First-principles data

1. InBi2Te4 (R-3m), ultrathin sheet, 1 layer: r2SCAN+D4 N(E) within ~0.2 eV of EF 0.489 states/eV per atom